## gaseous CHF2I, name: difluoroiodomethane
binary-encounter-Bethe (BEB) theory on Hartree-Fock orbitals with an ωB97M-V threshold results
remark: not checked against measurements
electron-impact TICS at 100 eV: 8.37 Å²
electron-impact TICS at 200 eV: 6.81 Å²
electron-impact TICS at 500 eV: 4.12 Å²
electron-impact TICS at 1000 eV: 2.54 Å²

## a-InGaZnO<sub>4</sub> obtained at a quenching rate of 270 K ps⁻¹, O atom (bonded to 3 In and 1 Ga; 2.39 Å from the defect) at an O vacancy (charge +2; the missing O was bonded to 1 In and 2 Ga; nearest metals Ga at 2.1 Å, In at 2.2 Å, Ga at 2.4 Å, Zn at 3.0 Å and Ga at 3.0 Å)
r²SCAN results
remark: such values missed their lab check; a learned potential made the glass; includes a lasting rearrangement of the glass
¹⁷O quadrupolar coupling constant C_Q: -1.80 MHz
EFG asymmetry parameter η: 0.67